{"compound": "monoclinic Ga3AsSb2", "space_group": "Pm, no. 6", "system": "substitutional Ti impurity at the Ga site (site 3 of 6), 1 out of 12", "method": "GGA-PBE", "remark": "doubtful: it includes the strain energy of another functional's geometry", "substitutional energy [eV]": 1.1}
{"compound": "tetragonal SrCd2PAs", "space_group": "P4mm, no. 99", "system": "substitutional Ga impurity at the Cd site, 1 out of 12", "method": "PET-OMat-S (machine-learned potential)", "substitutional energy [eV]": 0.1}
{"compound": "HgSO4", "system": "substitutional Ga impurity at the Hg site in a sheet, 1 out of 4", "method": "MS2", "remark": "doubtful: it includes the strain energy of another functional's geometry", "substitutional energy [eV]": -2.1}
{"compound": "trigonal Bi8TeSe3", "space_group": "P3m1, no. 156", "system": "substitutional Sn impurity at the Bi site (site 6 of 8), 1 out of 32", "method": "r2SCAN+D3(BJ)-ATM", "remark": "doubtful: it includes the strain energy of another functional's geometry", "substitutional energy [eV]": 0.5}